Calculated properties

DFT-PBEsol run on Cd2Hg2ZnS5 (1 0 0) (space group Imm2), film thickness 8.1 Å finished: average nearest-neighbor distance = 2.423 Å, extent of the slab's atomic coordinates along the surface normal = 6.692 Å, separation of the closest pair of atoms = 2.288 Å
DFT-PBE run on rhombohedral bismuth (11-20), film thickness 9.2 Å finished: average nearest-neighbor distance = 3.063 Å, extent of the slab's atomic coordinates along the surface normal = 6.700 Å, separation of the closest pair of atoms = 3.059 Å
DFT-PBE run on TiIrO4 (0 1 0) (space group Cmmm), film thickness 6.5 Å finished: average nearest-neighbor distance = 1.921 Å, extent of the slab's atomic coordinates along the surface normal = 5.987 Å, separation of the closest pair of atoms = 1.819 Å
DFT-PBEsol run on CoPdSi2 (0 0 1) (space group P21), film thickness 9.2 Å finished: average nearest-neighbor distance = 2.331 Å, extent of the slab's atomic coordinates along the surface normal = 8.083 Å, separation of the closest pair of atoms = 2.272 Å
DFT-PBEsol run on Nb2AsP (space group Imm2), (010) surface, 8.5 Å film finished: average nearest-neighbor distance = 2.506 Å, extent of the slab's atomic coordinates along the surface normal = 7.025 Å, separation of the closest pair of atoms = 2.450 Å
DFT (r2SCAN) run on Cd3SSe2 (space group Immm), (001) surface, 5.9 Å film finished: average nearest-neighbor distance = 2.736 Å, extent of the slab's atomic coordinates along the surface normal = 3.999 Å, separation of the closest pair of atoms = 2.658 Å
DFT (LDA) run on Ba2PCl (space group R-3m), (11-20) surface, 6.8 Å film finished: average nearest-neighbor distance = 3.064 Å, extent of the slab's atomic coordinates along the surface normal = 4.399 Å, separation of the closest pair of atoms = 3.014 Å
DFT (LDA) run on Zn3S2Se (1 0 0) (space group Imm2), film thickness 5.7 Å finished: average nearest-neighbor distance = 2.261 Å, extent of the slab's atomic coordinates along the surface normal = 4.226 Å, separation of the closest pair of atoms = 2.219 Å
DFT-PBEsol run on Ni2GeSi (1 0 0) (space group P21), film thickness 9.2 Å finished: average nearest-neighbor distance = 2.332 Å, extent of the slab's atomic coordinates along the surface normal = 8.054 Å, separation of the closest pair of atoms = 2.246 Å
DFT-PBEsol run on FeTi2S2Se2 (0 0 1) (space group C2/m), film thickness 5.2 Å (remark: doubtful) finished: average nearest-neighbor distance = 2.341 Å, extent of the slab's atomic coordinates along the surface normal = 4.731 Å, separation of the closest pair of atoms = 2.317 Å
DFT-PBEsol run on Na2Ag3Cl5 (0 1 0) (space group C2/m), film thickness 5.9 Å finished: average nearest-neighbor distance = 2.568 Å, extent of the slab's atomic coordinates along the surface normal = 4.171 Å, separation of the closest pair of atoms = 2.476 Å
DFT (r2SCAN) run on CsI (cesium iodide), film, in (001) orientation,, ≈12 Å thick, Cs → Rb substitution at the outermost Cs sites finished: average nearest-neighbor distance = 3.761 Å, thickness between the outermost atoms = 7.654 Å, nearest-neighbour distance from a substitution site to the rest of the slab = 3.695 Å